Simulation summary

## CrPd3 in I4/mmm, at 2.5 GPa
PET-OMat-S (machine-learned potential) results
volume: 15 Å³ per atom

## Ti4WC2N3 in R3m
PET-OMat-S (machine-learned potential) results
volume: 10 Å³ per atom

## In2PbF4 in I4/mmm
r²SCAN+rVV10 results
volume: 18 Å³ per atom

## Zr3TiS8 in R-3m, at 3 GPa
PET-MAD-S 1.6+D3(BJ) (machine-learned potential) results
volume: 21 Å³ per atom

## Ba2YZrO6 in C2/m, +1.5% biaxial strain in the (010) plane
PBEsol results
volume: 16 Å³ per atom

## CrCdO6I in P-31c, spins alternating (0001) planes
r2SCAN results
volume: 12 Å³ per atom

## MnIr4Ge6 in I-42m
HSE06 results
remark: not the ground state
volume: 17 Å³ per atom

## Sn2Ge3SSe4 in R3m, +1.2% biaxial strain in the (10-10) plane
MACE-MPA-0 (machine-learned potential) results
volume: 25 Å³ per atom

## TiNb4 in I4/m, at 1.5 GPa
PET-OMat-S (machine-learned potential) results
volume: 18 Å³ per atom

## ZnGaAlO4 in I-4
r2SCAN results
volume: 12 Å³ per atom

## LaCoNb2O7Cl in P4/mmm
r2SCAN results
volume: 15 Å³ per atom

## Pd3AuSn6 in R-3m
r²SCAN+rVV10 results
volume: 22 Å³ per atom